formula	symmetry	system	theory	remark	result	measured
tetragonal PtRh4	I4/m, #87	-	vdW-DF3-opt2	without LO-TO splitting	top zone-centre optical mode 213 1/cm	-
trigonal Li2HfBr6	P-31m, #162	-	MACE-MPA-0+D3(BJ) (machine-learned potential)	-	volume per atom 26.3 A^3/atom	-
Y3TiCo8	R3m	at 2.5 GPa	DFT-PBEsol	-	maximum atom-resolved spin moment 0.000 Bohr magnetons	-
C20H10N4O2	P-1	at 4 GPa	SG4	-	computed minimum direct band gap 1.047 eV	-
tetragonal ordered ScW0.5Mo0.5	P4mm, #99	-	DFT-PBEsol	-	volume per atom 19.1 A^3/atom	-
orthorhombic Y2Ru3RhB4C2	C222, #21	-	DFT-PBEsol	-	enthalpy of formation -0.38 eV per atom	-
tetragonal Mn3AuN	P-4m2, #115	under biaxial strain of -3% in the (110) plane	PBEsol+DMFT	-	computed band gap Eg 0.00 eV	-
cubic MgNbFe2	Fm-3m, #225	-	hybrid DFT (HSE06)	doubtful: the cell is unstable against strain in DFT	isotropic aggregate VP 5.338 km/s; polycrystalline shear wave velocity 2.721 km/s; Debye temperature from elastic wave velocities 359.7 K	-
trigonal ZrPt2Se6	P-31m, #162	-	HSE06+D3(BJ)	-	computed band gap Eg 1.31 eV	-
tetragonal PbSiAs2	I-42d, #122	-	hybrid DFT (HSE06)	-	computed band gap Eg 0.28 eV	-
rhombohedral Ag3CuSe2	R32, #155	under biaxial strain of -1% in the (11-20) plane	DFT (r2SCAN)	-	cell parameter along the c axis 8.260 Å; crystal density 7.153 g/cm3; mean nearest-neighbour (NN) spacing 2.508 Å; minimum first-shell coordination distance d_min of Se 2.291 Å; longest Se bond length in the first coordination shell 2.291 Å; out-of-plane strain ε⊥ for the (11-20) orientation 1.405 %	unstrained Ag1.5Cu0.5Se (alloy, fcc, Fm-3m): density 7.95 g/cm³ (523 K, X-ray diffraction)
orthorhombic CaMg2MnSe4	Fmmm, #69	-	MACE-MPA-0 (machine-learned potential)	-	bulk modulus 59 GPa	-
tetragonal Mn4Co5	I4/mmm, #139	-	DFT (r2SCAN)	-	polycrystalline shear wave velocity 3.484 km/s; Debye temperature from elastic wave velocities 499.9 K	-
tetragonal CoPd2Ni9	I4/mmm, #139	I4/mmm ordering, 56% unlike pairs	DFT (r2SCAN)	-	crystal density 9.693 g/cm3; mean nearest-neighbour (NN) spacing 2.489 Å; cell length a 5.073 Å; cell parameter along the c axis 21.30 Å	-
cubic V2CrFe	Fm-3m, #225	+4.5% shear, axes [110] and [001]	DFT (r2SCAN)	-	electronic density of states near the Fermi level (within about 0.2 eV) 0.315 states/eV per atom; average vF 3.313 10⁵ m/s; ΔE vs. the undeformed cell 6.318 meV atom⁻¹; σ_shear 3.892 GPa	-
orthorhombic IrCo2RuSi4	Pmmm, #47	-	DFT (r2SCAN)	-	cell length a 3.252 Å; b-axis length 3.800 Å; cell parameter along the c axis 7.612 Å; crystal density 9.240 g/cm3; mean nearest-neighbour (NN) spacing 2.488 Å; minimum first-shell coordination distance d_min of Si 2.483 Å	-